First-principles data

## KSrAs (P4/nmm), on the lattice of KSrSb
r2SCAN results
strong optical absorption onset E$_{onset}$ at 10 μm⁻¹: 2.071 eV
reflectivity R(λ = 589 nm): 27.41 %
RI at 589 nm: 3.102
optical constant k at λ = 589 nm: 0.517
RI at 193 nm: 0.941
optical constant k at λ = 193 nm: 0.822

## W$_{2}$AlTlO$_{8}$ (No. 164)
PBEsol results
C$_{33}$: 36.21 GPa
C$_{44}$: 20.16 GPa
median photon energy of the optical transitions: 7.465 eV
Poisson's ratio (Voigt–Reuss–Hill average): 0.244
longitudinal sound speed in the polycrystalline material: 3.582 km/s
shear sound speed (polycrystalline): 2.085 km/s